Simulation summary

compound; symmetry; theory; E_f [eV per atom]
hexagonal K3P; P63/mmc; HSE06; -0.2